| Formula | System | Theory | Remark | Activation barrier (from the adsorbed state) [eV] | Transition-state energy (relative to the separated reactants) [eV] |
|---|---|---|---|---|---|
| Ru (0001), bare | reaction AcOH → C2H3O2* + H* (by C-H scission; AcOH = acetic acid), A = 1.01 nm² per cell | r2SCAN+rVV10 | this method missed its lab check on barriers | 0.37 | -0.73 |